Q: What does LC-ωPBE give for orthorhombic Cd$_{2}$Zn$_{2}$Fr$_{4}$SbAs$_{3}$ (space group Imm2, No. 44)?
A: The energy of mixing ΔE$_{mix}$ (reference states: Fr$_{2}$ZnCdAs$_{2}$ and Fr$_{2}$ZnCdSb$_{2}$, both in space group P-6m2) is 31.93 meV atom⁻¹.